{"formula": "ordered Zr1.5Ti0.5CPb", "sg": "P3m1", "xc": "WC", "volume per atom [Å3/atom]": 17.6}
{"formula": "C20H10N4S2", "sg": "P-1", "case": "at 2 GPa", "xc": "HSE06+D3(BJ)", "remark": "doubtful: the cell isn't fully relaxed", "volume per atom [Å3/atom]": 9.9}
{"formula": "HoSb2O4Cl", "sg": "P4/mmm", "xc": "DFT-PBEsol", "volume per atom [Å3/atom]": 15.2}
{"formula": "Pb2Se3", "sg": "R-3c", "xc": "rev-vdW-DF2", "volume per atom [Å3/atom]": 31.2}
{"formula": "Ni8As2P", "sg": "C2/m", "xc": "HISS", "volume per atom [Å3/atom]": 11.1}
{"formula": "ordered Sc0.25In0.5Ga0.25N", "sg": "Cmmm", "xc": "DFT-r2SCAN", "volume per atom [Å3/atom]": 11.6}
{"formula": "Rh5PtAl6", "sg": "Cmmm", "xc": "r²SCAN+rVV10", "volume per atom [Å3/atom]": 13.3}
{"formula": "Ca2Ir4ZnSi3", "sg": "P-4m2", "xc": "SevenNet-l3i5 (machine-learned potential)", "volume per atom [Å3/atom]": 17.3}
{"formula": "In6P4AsSb", "sg": "P3m1", "case": "at p = 3 GPa", "xc": "PET-OMat-S (machine-learned potential)", "volume per atom [Å3/atom]": 27.1}
{"formula": "Ti2Ru4Ni2Al3Si", "sg": "I4mm", "case": "-3% (001) biaxial strain", "xc": "DFT-PBEsol", "volume per atom [Å3/atom]": 12.5}
{"formula": "Nb6V", "sg": "R-3", "case": "+0.75% biaxial strain in the (0001) plane", "xc": "DFT-r2SCAN", "volume per atom [Å3/atom]": 17.4}
{"formula": "Li4CuBr5", "sg": "R3m", "case": "+1% uniaxial strain along [11-20]", "xc": "DFT-HSE06", "volume per atom [Å3/atom]": 24.8}
{"formula": "Sn3C2", "sg": "I-4m2", "xc": "SevenNet-0 (machine-learned potential)", "volume per atom [Å3/atom]": 19.2}
{"formula": "In7P2As4Sb", "sg": "R3m", "case": "at 4 GPa", "xc": "DFT-PBEsol", "volume per atom [Å3/atom]": 26.6}
{"formula": "Co6HfTaTiSi6", "sg": "Fmm2", "xc": "DFT-HSE06", "volume per atom [Å3/atom]": 12.5}
{"formula": "Rb2TeO2F4", "sg": "I4/m", "xc": "DFT-r2SCAN", "volume per atom [Å3/atom]": 18.9}